First-principles data

barium hydroxybromide (Pnma)
functional: DFT (r2SCAN)
formation energy: -2.2 eV per atom

FeV(PO4)2F2 (P-1), at 300 K
functional: r²SCAN+U
lattice thermal conductivity κL: 5.9 W m-1 K-1
lattice thermal conductivity κl in the absence of isotopic disorder: 5.9 W m-1 K-1
phonon thermal conductivity for a grain size of 100 nm: 4.4 W m-1 K-1
lattice contribution to the thermal diffusivity: 2.4 mm²/s
isochoric heat capacity Cv: 2.41 MJ/(m³ K)
heat-capacity-weighted anharmonic linewidth-to-frequency ratio in percent: 2.0

Ca4OCl6 (P63mc)
functional: DFT (r2SCAN)
Ca RMS displacement per axis at 0 K: 0.056 angstrom
O RMS displacement per axis at 0 K: 0.058 angstrom
Cl RMS displacement per axis at 0 K: 0.060 angstrom

L12 Zn3Nb
functional: DFT (r2SCAN)
energy below which phonons contribute half of the electrical resistivity at 77 K: 16 meV

Nowotny–Juza MgLiAs, holes
functional: HSE06+SOC
peak τ-scaled power factor σS²/τ at 300 K under the constraint abs(S) ≥ 100 μV K⁻¹: 10 ×10¹⁰ W/(m K² s)

matlockite-type praseodymium oxychloride, holes
functional: hybrid DFT (HSE06)
peak thermoelectric power factor per relaxation time at 300 K: 41 ×10¹⁰ W/(m K² s)
peak thermoelectric power factor per relaxation time at 600 K: 58 ×10¹⁰ W/(m K² s)
peak thermoelectric power factor per relaxation time at 900 K: 66 ×10¹⁰ W/(m K² s)

NH4BAsO4F (Cc)
functional: r²SCAN+rVV10 and r²SCAN
largest longitudinal piezoelectric stress constant: 0.18 C/m2
maximum longitudinal piezoelectric strain coefficient: 3.5 pC/N
largest shear piezoelectric modulus d: 4.2 pC/N
magnitude of the piezoelectric charge constant under hydrostatic pressure: 3.5 pC/N
largest longitudinal open-circuit electric field per unit uniaxial stress: 85.8 mV m/N
maximum k_t²: 1.5 %

ZrAl3-type InPd3 (I4/mmm), conduction electrons
functional: r²SCAN+SOC
remark: The undoped crystal's own electrons and holes change the coefficient by 10 μV/K or more up to 10²¹ per cm³ at 300 K, up to 10²¹ at 600 K and up to 10²¹ at 900 K, and the second set's often at heavier doping and lower temperature too. Those values, of which some even have their sign reversed, hang on the overlap, and on giving electrons and holes the same relaxation time
S (900 K, doping 1e+18 cm⁻³): -12 uV/K
S (900 K, doping 1e+19 cm⁻³): -12 uV/K
S (900 K, doping 1e+20 cm⁻³): -13 uV/K
S (900 K, doping 1e+21 cm⁻³): -22 uV/K